Q: What does TASK give for Ga_i near the a-HfO2/a-In3GaZn2O8 interface (3.5 Å into the amorphous HfO2 from interface 1, bonded to 5 O at charge +3, bonded to 1 Hf + 3 O at charge +1) (remark: one site in one model; a metastable level in HSE06; not converged with the cell's size; the same calculation in HSE06 missed its lab check)?
A: The Fermi level above the amorphous In3GaZn2O8 VBM at which charge states +2 and +1 have equal formation energy is 1.71 eV.